Simulation summary

According to r2SCAN+rVV10, a free-standing wurtzite (P6_3mc) ZnO(10-10) slab with 4 cation layers (bare) (remark: not checked against measurements) has a polar displacement in the middle of the film as a fraction of the bulk value, along the bulk displacement direction of 106 %, a magnitude of the in-plane cation–anion polar displacement at the film center of 0.664 angstrom and a magnitude of the cation off-centring relative to the anions, perpendicular to the surface, at the centre of the film of 0.000 angstrom. According to DFT-r2SCAN, an In atom (bonded to 5 O; 3.35 Å from the defect) at an O vacancy holding one H (charge -1; as H on metal; the missing O was bonded to 1 In and 3 Ga; nearest metals Ga at 1.5 Å, Ga at 2.1 Å, Ga at 2.1 Å, In at 2.3 Å and In at 3.5 Å) in amorphous In-Ga-O with In:Ga = 1:5 (remark: not checked against measurements; a learned potential made the glass; metals trap two of the electrons, and in HSE06 such forms are almost never as stable as charge +1; without the cell's charged background, about 0.2 eV higher per unit of positive charge; with the core hole its sign may differ) has an initial-state indium 1s core-electron binding energy minus its mean value in the film without defects of -0.22 eV and an initial-state In 1s core-level binding energy shift relative to the same atom in the defect-free structure of 0.05 eV. At the rev-vdW-DF2 with HSE06 band edges level, an O<sub>S</sub> center in tungstenite (WS<sub>2</sub>) [P6<sub>3</sub>/mmc, hexagonal] (with the pure elements as reservoirs) (remark: not checked against measurements) shows an E<sub>form</sub> (E<sub>F</sub> at midgap) of -1.37 eV and a most stable charge state with the Fermi level at midgap of 0.00 e. According to PBEsol + dilute-defect thermodynamics with r2SCAN vibrations, a V<sub>Si</sub> center in TiSi<sub>2</sub> [Fddd, orthorhombic] (with a the shortest axis and c the longest) (remark: the same calculation in r2SCAN missed its lab check on diffusion in compounds) has a log₁₀ of the thermal-equilibrium defect concentration per lattice site at 400 °C at exact stoichiometry of -18.6, a log10 of the equilibrium defect concentration per lattice site at 400 °C with 0.2 at.% excess Si of -23.8 and a log10 of the equilibrium defect concentration per lattice site at 400 °C with 0.2 at.% excess Ti of -13.8. According to transition-state theory on ωB97M-V//r2SCAN+rVV10, TaCl5 adsorbed on a full inhibitor layer of (dimethylamino)trimethylsilane (bound by SiMe3(NMe2) + H* → SiC3H9* + C2H7N; 0.7 per nm²) on model SiOCH: methylated a-SiO<sub>2</sub>, 2.8 Si-CH<sub>3</sub> nm⁻², 1.4 OH nm⁻² (1.45 nm² cell) (remark: not checked against measurements; one patch of a glass that a learned potential made; the slab may have a lower form; with estimated vibrations) has a log10[k<sub>des</sub>,mol (s⁻¹)] at 250 °C of 12.3. According to ωB97M-V/C-PCM//B3LYP-D4, the wet-etch reaction in which HF in water breaks the Si-Si bond of silicon modeled as a Si(SiH<sub>3</sub>)<sub>2</sub>(OH)-SiH<sub>3</sub> cluster (4 further explicit waters, etchant at 1 mol/L, associative path) (remark: this method missed its lab check) has a G<sub>rel</sub> of the product complex (25 °C, reference: infinitely separated reactants) of -80.9 kJ/mol. According to RPBE//r2SCAN+rVV10, the fluorinated rutile SnO<sub>2</sub>(110) surface (4.7 terminal and 4.7 bridging F per nm²) after adsorption of 0.8 HF per nm² (1.29 nm² cell) (remark: sensitive to the slab's thickness) has a surface-modification-induced change in vacuum level relative to the electrostatic potential at the slab center of 0.01 eV. According to DFT-PBEsol, polar orthorhombic (Pca21) Hf0.5Zr0.5O2 with La on 6.25% of the cation sites and P on 6.25% of the cation sites (stress-free, one quasi-random Hf14Zr14La2P2O64 cell, single domain, axis 1 the long one and 3 along the polarization as counted from fluorite) (remark: not checked against measurements; the polar phase is strongly distorted; a more distorted form of the stress-free polar phase is lower) has an elastic constant C<sub>44</sub> of 62 GPa, an elastic constant C<sub>55</sub> of 17 GPa and an elastic constant C<sub>66</sub> of 57 GPa. At the B2GP-PLYP-D3(BJ)//ωB97X-D3(BJ) level, the gas-phase dissociative electron attachment e⁻ + SnCp(OH) → SnCp⁻ (rearranged) + OH (remark: not checked against measurements) shows a 0 K thermochemical threshold energy of 3.23 eV. At the RPBE//r2SCAN+rVV10 level, the etch step *MoCl3 + *Cl → MoCl4(g) (the Mo is an adatom, and takes Cl from the terrace) on Mo(110) + 3.6 Cl nm⁻² (terrace) (1.12 nm² cell) (remark: not checked against measurements; the open-shell product is less sure) shows a ΔE<sub>rxn</sub> including desorption of the products of 3.20 eV and an E<sub>des</sub> (from the most stable adsorbed form found) of 3.46 eV. According to DFT-HSE06, a Cu<sub>Ge</sub> center in Ge (in its lowest form at each charge) (remark: the spin is unsure) has a (0/-1) charge transition level above the VBM at -1.5% hydrostatic volume change of 0.135 eV, a (0/-1) charge transition level above the VBM at +1.5% hydrostatic volume change of 0.150 eV, a CTL (0/-1) from the valence band edge at -1% strain, [110] uniaxial loading, most favourable orientation of 0.013 eV and a CTL (0/-1) from the valence band edge at +1% strain, [110] uniaxial loading, most favourable orientation of 0.046 eV. At the DFT-PBEsol level, a Ti<sub>Ni</sub> center in fluorite-type NiSi<sub>2</sub> (remark: not checked against measurements) shows an isotropic elastic dipole (positive for lattice expansion) of 10.7 eV. According to harmonic transition-state theory on RPBE//rev-vdW-DF2, H abstraction from NH<sub>3</sub>* by Me-amd* yielding NH<sub>2</sub>* and HMe-amd* on the (111) surface of nickel (HMe-amd: N,N'-dimethylacetamidine, Me-amd: N,N'-dimethylacetamidinate) has a log10 of the forward rate constant in s⁻¹ at 200 °C, per site at unit coverages of -0.5, a log10 of the forward rate constant in s⁻¹ at 300 °C, per site at unit coverages of 1.4, a log10 of the forward rate constant in s⁻¹ at 400 °C, per site at unit coverages of 2.7 and a log10(k<sub>rev</sub>/s⁻¹) at 300 °C, per site at unit coverages of 9.7. At the r2SCAN on HSE06 geometries level, an As<sub>N</sub> center in AlN (charge +3, spin 1/2, about C1 symmetry, nucleus: As with 1 N at 1.97 Å and 4 Al at 2.28 to 2.53 Å, part of the defect and with the most spin) (remark: the isotropic part lacks core polarization; in a test radical the isotropic part was over 25% off the all-electron value) shows an isotropic part of the ⁷⁵As hyperfine interaction of -20.9 MHz and a b(⁷⁵As) (anisotropic hf term, A∥ = a + 2b) of 204 MHz. According to PBE0-D3(BJ), gaseous VI3 has a permanent dipole moment of 0.62 D, a highest occupied molecular orbital (HOMO) energy of -7.27 eV, a theoretical HOMO/LUMO gap, ΔE<sub>H</sub>-L of 3.26 eV, a zero-point vibrational correction of 5.8 kJ/mol, a S⦵(298 K) of 391 J/(mol K) and a harmonic frequency of the mode with the highest IR intensity of 310 cm^-1. At the HSE06-D3(BJ)//r2SCAN+rVV10 level, the etch step (*Si)2(*SiCl)GeCl + Cl2(g) → (*Si)(*SiCl)GeCl2 + *SiCl (Cl2 breaking the Ge-Si back bond; Ge in place of the reacting Si atom) on Si(100)-(2×1), with one Cl on each dimer atom (1.18 nm² cell) (remark: not checked against measurements) shows a ΔE<sub>ads</sub> before reaction (negative if bound) of -0.19 eV and a reaction energy from the separated reactants to the product of -1.21 eV.